amorphous InGaZnO4 of low density (5.24 g/cm³), In atom (bonded to 6 O and 1 H; to 5 O without the defect; 2.39 Å from the defect) at an O vacancy holding one H (charge -1; as H on metal; the missing O was bonded to 2 In and 1 Zn; nearest metals In at 1.6 Å, In at 1.8 Å, Zn at 2.2 Å, Zn at 2.6 Å and In at 3.4 Å); DFT-r2SCAN (remark: such values missed their lab check, which had only other elements; a learned potential made the glass; metals trap two of the electrons, and in HSE06 such forms are almost never as stable as charge +1); ¹¹⁵In quadrupolar coupling constant C_Q -229 MHz; quadrupolar asymmetry 0.68
a free-standing (011) film of 8 cation layers cut from monoclinic (P21/c) HfO2, with 3 × (O replaced by NH) on each face per 37 Å² cell; r2SCAN+rVV10 (remark: the same calculation in HSE06 missed its lab check; sensitive to the arrangement of H; the k-mesh can miss a band edge); IP (bulk VBM, average of both sides) 5.61 eV
wurtzite AlN with Gd on 33.3% of the cation sites, (0001) film at +3% biaxial strain, one quasi-random Al32Gd16N48 cell; DFT-PBEsol (remark: the same calculation in r2SCAN+rVV10 missed its lab check); thickness coupling coefficient kt² 18.0 %
gallium antimonide-I, Ti substitutional on Ga, growth conditions chosen to minimise the dopant's formation energy, chemical potentials of -1.04 eV (Ti) and -0.25 eV (Ga) referenced to the elements; r2SCAN+rVV10 with HSE06 band edges (remark: an unsure finite-size correction; not checked against measurements); E_f(q = +1, EF = E_VBM) 1.61 eV; E_f(q = 0, EF = E_VBM) 1.77 eV; E_f(q = -1, EF = E_VBM) 2.36 eV; E_form (EF at midgap) 1.77 eV
nitrided SiO2 on the 4H-SiC{0001} faces, C atom (bonded to 4 Si at 1.85 to 2.00 Å; 2.0 Å from the defect's centre; 1.3 Å into the 4H-SiC from the interface at the Si face (0001) of 4H-SiC) at a Si dangling bond (backed by three C) (charge -1; 0.5 Å into the 4H-SiC from the interface at the Si face (0001) of 4H-SiC) in a stack; HSE06 ΔSCF (remark: atoms' shifts narrowly missed their lab check; one small model of the interface); defect-induced shift in the C 1s binding energy of the same atom -0.99 eV
α-cristobalite SiO2(101) with 4.9 single silanols per nm², ordered monolayer of the aminosilane C8H21NSi (O-H* + R-SiMe2(NMe2) → O-SiMe2R* + HNMe2, R = butyl), 2.45 molecules per nm², 2 per cell; rev-vdW-DF2 (remark: this kind of calculation missed its lab check; such changes were mostly too negative); coating-induced work function change Δφ from the vacuum level shift under flat-band conditions -0.75 eV
formation of MoH(SiHCl2)(CO)5 from Mo(CO)5 and SiH2Cl2 by gas-phase oxidative addition; r2SCAN-D4//ωB97X-D3(BJ) (ωB97X-V for some structures) (remark: the same calculation in ωB97M-V missed its lab check on activation energies); activation enthalpy at 298 K relative to the separated reactants on the singlet surface -65.7 kJ/mol
C54 TiSi2 in Fddd, O migration by the interstitial mechanism, path: the lowest for long-range travel along one line; RPBE (remark: a rival form or path lies close; not checked against measurements); migration volume (positive if pressure raises the barrier) 2.1 Å³; biaxial strain sensitivity of the activation energy for migration, (001) plane, tension positive -112 meV/%; slope of the hopping barrier versus tensile strain for uniaxial loading along [100] -19 meV/%
layered hexagonal ZnO doped with 4.17 cat% Mg, held flat, unstressed, disorder represented by a single Zn46Mg2O48 quasirandom cell; r2SCAN+rVV10; ECN of Zn 4.4; mean bond distance of Zn to its bonded neighbours 2.025 Å; ECN of Mg 4.7; mean bond distance of Mg to its bonded neighbours 2.026 Å; ECN of O 4.5; mean bond distance of O to its bonded neighbours 2.025 Å
2×1-reconstructed (100) face of silicon with one hydrogen atom chemisorbed on every dimer atom, band of the skeletal bend at CH bonded to two C and Ru (mixed with the antisymmetric Ru-C stretch of CH bonded to two C and Ru; 2 modes per cell) at the reacting site after the step Si-H* + RuCp2 → Si-Ru(C5H5)* + CpH, cell covering 1.2 square nanometres; r2SCAN+rVV10 (remark: the product may have lower forms); relative weight of the specified vibration in the band 68 %
bare RuAl(110), surface Ru atom (bonded to 6 Al and 4 Ru, and to 2 C and Ru of the adsorbate; 0.3 Å above the adsorbate-free surface's top heavy atom; one of 2 alike) beside intact adsorbed (2,4-dimethylpentadienyl)(ethylcyclopentadienyl)ruthenium, coverage 1.00 per nm²; PBEsol ΔSCF on r2SCAN+rVV10 geometries (remark: its lab check passed, but had no case like this; partly dissociated, with a bond stretched by over 18%; its calibration, in a metal, may not carry over); BE(Ru 3d5/2) relative to the Fermi edge with single-line experimental calibration 279.21 eV
reaction Al(C2H5)(Cp)* → Al(C2H5)* + (Cp)* on Al-terminated Al3Ti(110); harmonic transition-state theory on RPBE//rev-vdW-DF2 (remark: the saddle has no imaginary mode on a rigid slab); log10 k_fwd (s⁻¹) at 200 °C 10.7; log10 k_fwd (s⁻¹) at 300 °C 11.0; log10 k_fwd (s⁻¹) at 400 °C 11.2; common logarithm of the rate constant of the back reaction in s⁻¹ per site, at 300 °C and unit coverages 7.4
3C-silicon carbide in F-43m, native Si interstitial, most stable configuration of each charge state; DFT-HSE06 (remark: the spin is unsure; not checked against measurements); variation in defect formation energy with Fermi level at the top of the valence band, charge state +2, isotropic volume change of -1.5% 182 meV; variation in defect formation energy with Fermi level at the top of the valence band, charge state +2, isotropic volume change of +1.5% -175 meV; E_f(ε) − E_f(0) for charge state q = +2 with EF at the VBM, biaxial strain ε = -2% in the (001) plane, most favorable orientation 373 meV; E_f(ε) − E_f(0) for charge state q = +2 with EF at the VBM, biaxial strain ε = +2% in the (001) plane, most favorable orientation -70 meV; change in defect formation energy at -1% strain under uniaxial stress along [110] for charge state +2, most favorable orientation, Fermi level at the VBM 205 meV; change in defect formation energy at +1% strain under uniaxial stress along [110] for charge state +2, most favorable orientation, Fermi level at the VBM -37 meV
one W atom on free-standing monolayer InSe with one Se vacancy in the upper face, where it lands from above; r2SCAN+rVV10 (remark: this method missed its lab check); out-of-plane position relative to the sheet center plane 2.62 Å
Mo(110) slab with a p(2×1) array of O adatoms in threefold-coordinated hollows (½ monolayer), intact adsorbed BF3, adsorbate coverage of 0.89 per nm²; r2SCAN on r2SCAN+rVV10 geometries; work function (WF) of the surface with the adsorbed species 5.77 eV
AlN(0001), with NH2 on three in four of the top Al atoms and NH3 on the rest, carrying the product of N-H* + RuO4 → N-RuO3(OH)*, reaction RuO3(OH)* + H2 → RuHO2(OH)2*, 1.00 nm² surface unit cell, gas-phase pressure of 10 Pa; transition-state theory on r2SCAN+rVV10 (remark: not checked against measurements; other bonds change too; the polar slab has an unscreened field; the product can fall back, so it assumes a further step that takes 1 s; the reference surface relaxed to a lower form; the surface rearranged as it relaxed; with estimated vibrations); lg(r_net / s⁻¹) per site, competing pathways excluded, T = 150 °C -20.7; lg(r_net / s⁻¹) per site, competing pathways excluded, T = 250 °C -17.1; lg(r_net / s⁻¹) per site, competing pathways excluded, T = 350 °C -15.9; lg(r_net / s⁻¹) per site, competing pathways excluded, T = 450 °C -15.2